Calculated properties

otherwise H-passivated Si(001)-(2×1) surface, band of the antisymmetric deformation of GeH3 bonded to Si (4 modes per cell) at the reacting site after the step Ge2H6(g) → GeH3* + GeH3* (at the two atoms of one dimer (bare Si and bare Si)), A_cell = 2.4 nm²; DFT-PBEsol (remark: not checked against measurements; the product may have lower forms); infrared intensity (per cell, field normal to the surface): 2.0 km/mol
unsupported 6-cation-layer (100) slab cleaved from ferroelectric o-ZrO2 (Pca21), polar c axis, bare surfaces; HSE06 on r2SCAN+rVV10 geometries (remark: this method missed its lab check; the k-mesh can miss a band edge); ionisation energy (from the bulk band edge, mean of both faces): 8.54 eV
adlayer of Me-amd on Ni-terminated δ-Ni2Si(100) (axes b < a < c), 1.57 nm² cell, Me-amd: N,N'-dimethylacetamidinate; r2SCAN+rVV10//rev-vdW-DF2 (remark: not checked against measurements); mean formation energy per adsorbate (0.6 per nm², against CH4(g), NH3(g) and H2(g)): 3.25 eV; mean formation energy per adsorbate (1.3 per nm², against CH4(g), NH3(g) and H2(g)): 3.24 eV; mean formation energy per adsorbate (1.9 per nm², against CH4(g), NH3(g) and H2(g)): 3.25 eV; mean formation energy per adsorbate (2.5 per nm², against CH4(g), NH3(g) and H2(g)): 3.24 eV; mean formation energy per adsorbate (3.2 per nm², against CH4(g), NH3(g) and H2(g)): 3.34 eV; mean formation energy per adsorbate (3.8 per nm², against CH4(g), NH3(g) and H2(g)): 3.44 eV
Fe(C3H2O4)(H2O)4⁺ (aq), octahedral, sextet, ligand bound by 2 carboxyl O; ligand, in any protonation state: malonate; ωB97M-V/SMD//B3LYP-D4 with no outer waters; intrinsic atomic orbital charge on Fe: 1.94 e; intrinsic atomic orbital charge on the malonate ligand: -1.44 e; mean intrinsic atomic orbital charge per water ligand: 0.12 e; intrinsic atomic orbital charge on the most positive H: 0.448 e; spin population on Fe: 4.34
iridium (Fm-3m), Ru_{Ir}; DFT-r2SCAN; relaxation volume (216-site supercell): -0.8 Å³; distance from the defect atom to the nearest Ir atom: 2.71 Å; Bader charge of the Ru defect atom: 0.38 e
gaseous GaMe2(NC4H8), name: dimethyl(pyrrolidino)gallium; r2SCAN-D4//ωB97X-D3(BJ) (remark: this method's mean absolute error is over its lab check's limit); vertical ionization energy: 7.60 eV
non-crystalline SiO2 carrying 4.1 OH per nm² of surface, surface Si atom (bonded to 3 O, and to F of the adsorbate; 1.2 Å below the adsorbate-free surface's top heavy atom) beside reacted BF3 (split into BF2 (on O) and F (on Si)), adsorbate coverage of 0.69 per nm²; PBEsol ΔSCF on r2SCAN+rVV10 geometries (remark: its lab check passed, but had no case like this; one small patch, and a learned potential made the glass; the surface is metastable, as it has a lower form; other products may be lower); core-level Si 2p3/2 binding energy (from the vacuum level of the adsorbate-free surface, calibrated to one measured line): 109.37 eV; core-level Si 2p3/2 binding-energy shift (relative to the substrate's own line): 0.78 eV
Mo on Ni's site in amorphous Ni50Ta50, mean over sites; RPBE on r2SCAN geometries (remark: not checked against measurements; a learned potential made the glass; only 2 sites gave a value); substitution energy (against bulk Mo and bulk Ni): 1.01 eV